Calculated properties

In-Ga-Zn oxide (amorphous, 4:2:3 metal atomic ratio), O atom (of a hydroxyl; neighbours Zn at 1.93 Å (which has 4 O), Zn at 2.20 Å (4 O), In at 2.37 Å (3 O); H at 0.994 Å; 0.99 Å from the defect) at interstitial H (charge -1; as a hydroxyl; nearest metals Zn at 2.5 Å, Zn at 2.5 Å, In at 2.6 Å, In at 2.9 Å and In at 3.0 Å) / r2SCAN ΔSCF (remark: a learned potential made the glass; it may ionize in a larger cell; metals trap two of the electrons, and in HSE06 such forms are almost never as stable as charge +1; without the cell's charged background, about 0.2 eV higher per unit of positive charge) / O 1s binding energy relative to the average for oxygen in the defect-free film: 1.04 eV
HfO2/SiO2 on Si(001) (model 2), O atom (bonded to 2 Si at 1.61 to 1.72 Å with an angle of 159°; 1.7 Å from the defect's centre; 0.1 Å into the amorphous SiO2 from the Si/SiO2 interface at the channel's upper face) at a Si dangling bond (backed by two Si and one O) (charge -1; 0.2 Å into the Si from the Si/SiO2 interface at the channel's upper face) in a stack / PBEsol ΔSCF on HSE06 geometries (remark: atoms' shifts narrowly missed their lab check; one small model of the interface) / shift in the oxygen 1s binding energy from its average in the interior of the amorphous SiO2 on the channel's upper face in the structure without the defect: -2.07 eV / initial-state part of the O 1s shift (relative to the mean line inside the amorphous SiO2 on the channel's upper face without the defect): -0.85 eV / final-state (screening) part of the O 1s shift (relative to the mean line inside the amorphous SiO2 on the channel's upper face without the defect): -1.22 eV
all-amorphous HfO2-on-SiO2 stack, O atom (bonded to 1 H at 0.96 Å, 1 Si at 1.67 Å and 1 Hf at 2.23 Å; bonded to the added H; 1.6 Å into the amorphous SiO2 from the interface) at interstitial H (charge +1; 2.1 Å into the amorphous SiO2 from the interface) in a stack / r2SCAN ΔSCF on HSE06 geometries (remark: atoms' shifts narrowly missed their lab check; one small model of the interface; includes this model's interface dipole; not converged with the cell's size) / O 1s core-level shift with respect to the mean binding energy in the interior of a-HfO2 without the defect: 3.68 eV
fluorinated wurtzite ZnO(10-10), with 11.9 F per nm², O atom (in ClMoO2; bonded to Mo, and to Zn of the surface) of reacted MoO2Cl2 (split into ClMoO2 (on F, O and Zn) and Cl (on Zn)), adsorbed at an areal density of 0.75/nm² / r2SCAN ΔSCF on r2SCAN+rVV10 geometries (remark: not checked against measurements; the surface is metastable, as it has a lower form; other products may be lower; less sure, as electrons probably drifted into a level that the hole pulls down) / ΔE_B(O 1s) relative to Mo-bonded O in MoO2Cl2 gas: -0.56 eV / final-state relaxation contribution to the O 1s chemical shift from oxygen bonded to molybdenum in the free MoO2Cl2 molecule: -1.38 eV
amorphous InGaZnO4 of low density (5.24 g/cm³), O atom (neighbours Ga at 1.90 Å (which has 4 O), Ga at 1.93 Å (5 O), In at 2.06 Å (4 O); 2.32 Å from the defect) at an O vacancy (charge +2; the missing O was bonded to 1 In, 1 Ga and 1 Zn; nearest metals Ga at 2.1 Å, In at 2.4 Å, Zn at 2.4 Å, Zn at 2.8 Å and In at 3.2 Å) / r2SCAN ΔSCF (remark: not checked against measurements; a learned potential made the glass; without the cell's charged background, about 0.2 eV higher per unit of positive charge) / O 1s binding energy relative to the average for oxygen in the defect-free film: 0.42 eV
amorphous In-Zn mixed oxide with a molar In-to-Zn ratio of 1:5, O atom (of a hydroxyl; neighbours Zn at 2.01 Å (which has 4 O), Zn at 2.03 Å (4 O), Zn at 2.10 Å (4 O); H at 0.977 Å; 0.98 Å from the defect) at interstitial H (charge -1; as a hydroxyl; nearest metals In at 2.3 Å, Zn at 2.4 Å, Zn at 2.5 Å, Zn at 2.5 Å and Zn at 2.6 Å) / HSE06 ΔSCF on r2SCAN geometries (remark: a learned potential made the glass; metals trap two of the electrons, and in HSE06 such forms are almost never as stable as charge +1; without the cell's charged background, about 0.2 eV higher per unit of positive charge) / O 1s binding energy relative to the average for oxygen in the defect-free film: 1.49 eV
In-Ga-Zn oxide (amorphous, 2:1:2 metal atomic ratio), O atom (neighbours Zn at 1.90 Å (which has 4 O), In at 2.13 Å (6 O), In at 2.15 Å (5 O); 3.86 Å from the defect) at an O vacancy holding one H (charge -1; as H on metal; the missing O was bonded to 3 In and 1 Ga; nearest metals Ga at 1.6 Å, In at 2.2 Å, In at 2.4 Å, In at 2.5 Å and Ga at 3.4 Å) / HSE06 ΔSCF on r2SCAN geometries (remark: not checked against measurements; a learned potential made the glass; it may ionize in a larger cell; metals trap two of the electrons, and in HSE06 such forms are almost never as stable as charge +1; includes a lasting rearrangement of the glass; without the cell's charged background, about 0.2 eV higher per unit of positive charge) / O 1s binding energy relative to the average for oxygen in the defect-free film: -0.74 eV
HfZrO4 (hafnium zirconium oxide) in Pc, point defect N_O, polar orthorhombic phase, Hf and Zr in alternate (001) planes, charge +1, on the O site with 2 Hf at 2.04 to 2.13 Å and 1 Zr at 2.17 Å, atom: O with 1 N at 1.54 Å, 1 Hf at 2.03 Å and 1 Zr at 2.15 Å, 1.5 Å from the defect / PBEsol ΔSCF on r2SCAN geometries (remark: such values missed their lab check) / oxygen 1s core-electron binding energy minus its value at the same site in the defect-free lattice: 1.88 eV / O 1s core-level binding energy shift relative to the average over O sites in the perfect crystal: 1.65 eV
In-Ga-Zn oxide (amorphous, 2:1:3 metal atomic ratio), hydroxyl's O at interstitial H (charge +1) / r2SCAN ΔSCF (remark: a learned potential made the glass; without the cell's charged background, about 0.2 eV higher per unit of positive charge; some sites include a lasting rearrangement of the glass) / average O 1s chemical shift from the mean oxygen binding energy in the defect-free film (8 sites): 1.35 eV / O 1s core-level binding energy shift relative to the O average in the defect-free film (minimum over 8 sites): 0.87 eV / highest of 8 site-resolved oxygen 1s binding-energy shifts, with the oxygen mean in the defect-free film taken as zero: 2.23 eV
H–Si(110) (one Si–H bond per top-layer atom), O atom (in ClMoO2; bonded to Mo; one of 2 alike) of the adsorbed product of the step Si-H* + MoO2Cl2 → Si-MoO2Cl* + HCl, adsorbed at an areal density of 0.80/nm² / HSE06 ΔSCF on r2SCAN+rVV10 geometries (remark: not checked against measurements; the product may have lower forms; less sure, as electrons probably drifted into a level that the hole pulls down) / ΔE_B(O 1s) relative to Mo-bonded O in MoO2Cl2 gas: -3.03 eV
In-Ga-Zn oxide (amorphous, 5:1:6 metal atomic ratio), O atom (of a hydroxyl; neighbours Zn at 2.10 Å (which has 4 O), In at 2.25 Å (6 O), In at 2.32 Å (6 O); H at 0.973 Å; 0.97 Å from the defect) at interstitial H (charge +1; as a hydroxyl; nearest metals Zn at 2.3 Å, Zn at 2.5 Å, In at 2.5 Å, In at 2.7 Å and In at 2.9 Å) / LAK ΔSCF on r2SCAN geometries (remark: a learned potential made the glass; without the cell's charged background, about 0.2 eV higher per unit of positive charge) / O 1s binding energy relative to the average for oxygen in the defect-free film: 1.75 eV
rutile TiO2 in P42/mnm, point defect V_Ti, charge -4, atom: O with 2 Ti at 1.82 Å, 2.1 Å from the defect / r2SCAN ΔSCF (remark: such values missed their lab check) / binding-energy shift of the O 1s photoemission peak from its position in the defect-free material: -0.20 eV / initial-state O 1s binding-energy shift with respect to the pristine crystal: -0.08 eV / ΔE_B(O 1s) due to final-state effects (vs. the pristine host): -0.12 eV
amorphous In-Ga-Zn oxide (In:Ga:Zn = 3:1:1), O atom (neighbours Zn at 1.98 Å (which has 5 O), Zn at 2.05 Å (5 O), In at 2.08 Å (5 O), In at 2.46 Å (6 O)), defect-free, quenched sample 1 / LAK ΔSCF on r2SCAN geometries (remark: not checked against measurements; a learned potential made the glass) / O 1s binding energy relative to the average for oxygen in the defect-free film: -0.33 eV
bare (111)-oriented iridium surface, O atom (bonded to C, and to Ir of the surface; accepting an H bond from O) of intact adsorbed hexafluoroacetylacetone (enol), adsorbed at an areal density of 0.98/nm² / PBEsol ΔSCF on r2SCAN+rVV10 geometries (remark: not checked against measurements) / core-level O 1s binding-energy shift (relative to O bonded to C in gaseous Hhfac, after adding the adsorbate-free surface's work function): -2.67 eV
W(110)/m-HfO2(010)/W(110) stack with 5.6 extra O atoms per nm², O atom (bonded to 3 Hf at 2.04 to 2.12 Å; 2.8 Å from the defect's centre; 4.5 Å into the monoclinic HfO2(010) from the electrode's outer plane) at Cl on O's site (2.1 Å into the monoclinic HfO2(010) from the electrode's outer plane) in a stack / LAK ΔSCF on r2SCAN geometries (remark: atoms' shifts narrowly missed their lab check; one small model of the interface; includes a wider rearrangement of the stack; atoms move off their sites) / ΔBE (O 1s, same atom, with defect minus without): -0.72 eV
cubic diamond (C), (O_C + Sn_C) complex, charge -2, atom: O with 1 C at 1.27 Å and 1 Sn at 1.82 Å, part of the defect / HSE06 ΔSCF on r2SCAN geometries (remark: such values missed their lab check) / O 1s BE shift referenced to the O_i defect with charge 0: -4.53 eV
hydroxyl-terminated hexagonal La2O3(0001) with a surface OH density of 10.0 nm⁻², surface O atom (bonded to H and 3 La; 0.3 Å below the surface's top heavy atom; one of 10 alike) / HSE06 ΔSCF on r2SCAN+rVV10 geometries (remark: its lab check passed, but had no case like this; one of several forms of this termination; the surface is metastable, as it has a lower form; the substrate's O line converged slowly; a little less sure, as it converged slowly) / O 1s binding energy shift relative to the substrate peak: 2.62 eV
In-Ga-Zn oxide (amorphous, 1:1:4 metal atomic ratio), O atom (neighbours In at 2.05 Å (which has 4 O), In at 2.25 Å (6 O), In at 2.27 Å (6 O), Zn at 2.28 Å (4 O); 1.96 Å from the defect) at an O vacancy (charge +2; the missing O was bonded to 1 In and 3 Zn; nearest metals Zn at 1.9 Å, Zn at 2.1 Å, In at 2.2 Å, Zn at 2.5 Å and Zn at 3.6 Å) / r2SCAN ΔSCF (remark: not checked against measurements; a learned potential made the glass; without the cell's charged background, about 0.2 eV higher per unit of positive charge) / O 1s binding energy relative to the average for oxygen in the defect-free film: 0.38 eV
all-amorphous HfO2-on-In2O3 stack, O atom (bonded to 4 Hf at 2.15 to 2.24 Å; 5.1 Å into the amorphous HfO2 from the interface) in a stack / r2SCAN ΔSCF on HSE06 geometries (remark: atoms' shifts narrowly missed their lab check; one small model of the interface; includes this model's interface dipole) / O 1s XPS peak shift towards higher binding energy from the average position inside the amorphous In2O3: 0.20 eV
clean (110) surface of RuAl, O atom (bonded to C) of intact adsorbed Co(CO)3(NO), adsorbed at an areal density of 1.00/nm² / PBEsol ΔSCF on r2SCAN+rVV10 geometries (remark: not checked against measurements; at best metastable, as a reacted form is lower; a charge-transfer final state, so the main line may lie higher) / O 1s binding energy shift relative to O bonded to C in gas-phase Co(CO)3(NO) (work function of the adsorbate-free surface added): -2.79 eV
TiN(001)/m-HfO2(010)/TiN(001) stack with 3.7 extra O atoms per nm², O atom (bonded to 1 Ti at 1.92 Å and 3 Hf at 2.19 to 2.43 Å; bonded to the added Ti; 4.2 Å into the monoclinic HfO2(010) from the electrode's outer plane) at Ti on Hf's site (3.2 Å into the monoclinic HfO2(010) from the electrode's outer plane) in a stack / PBEsol ΔSCF on r2SCAN geometries (remark: atoms' shifts narrowly missed their lab check; one small model of the interface; the shift's zero is unsure by a few tenths of an eV) / O 1s binding energy minus its mean over atoms 3 to 5.5 Å from the metal in monoclinic HfO2(010) without the defect: 0.30 eV / initial-state contribution to the O 1s core-level shift relative to the average line 3 to 5.5 Å from the metal in defect-free monoclinic HfO2(010): 0.64 eV / screening part of the O 1s XPS chemical shift, measured from the mean line position 3–5.5 Å away from the metal in (010)-oriented monoclinic HfO2 with the defect absent: -0.34 eV
α-cristobalite SiO2(101) with 4.9 single silanols per nm², O atom (in C9H17N2O3Zr; bonded to 2 O) of the adsorbed product of the step O-Zr(C5H5)(NMe2)2* + O3 → O-Zr(C5H5)(NMe2)(NMeCH2-OOOH)* (earlier: ZrCp(NMe2)3 binds at O-H and loses NMe2 as HNMe2), coverage 0.61 per nm² / r2SCAN ΔSCF on r2SCAN+rVV10 geometries (remark: not checked against measurements; the product may have lower forms; less sure, as electrons probably drifted into a level that the hole pulls down) / core-level O 1s binding-energy shift (relative to O bonded to 2 O in gaseous O3): -6.90 eV / final-state (screening) part of the O 1s shift (relative to O bonded to 2 O in gaseous O3): -2.42 eV
Ru(0001) with one hcp-bound O atom per four top-layer Ru atoms (2×2 periodicity), O atom (bonded to Ru, and to 2 Ru of the surface) of intact adsorbed RuO4, adsorbed at an areal density of 0.99/nm² / PBEsol ΔSCF on r2SCAN+rVV10 geometries (remark: not checked against measurements; partly dissociated, with a bond stretched by over 18%; at best metastable, as a reacted form is lower) / O 1s binding energy shift relative to O bonded to Ru in gas-phase RuO4 (work function of the adsorbate-free surface added): -3.83 eV
SiO2/4H-SiC (polar faces), O atom (bonded to 1 C at 1.45 Å and 1 Si at 1.62 Å with an angle of 126°; 0.6 Å into the amorphous SiO2 from the interface at the C face (000-1) of 4H-SiC) in a stack / PBEsol ΔSCF on HSE06 geometries (remark: atoms' shifts narrowly missed their lab check; one small model of the interface) / O 1s XPS peak shift towards higher binding energy from the average position inside the amorphous SiO2: -0.33 eV / initial-state shift ΔE_B of the O 1s level relative to its mean in the interior of the amorphous SiO2: 0.62 eV / screening contribution to the O 1s binding energy shift relative to the average in the amorphous SiO2 interior: -0.95 eV